Calculated properties

crystal & space group & method & calculated band gap [eV] \\
\hline
As1 Mn1 Pd2 & Fm$\bar{3}$m & MS2 & 0.0 \\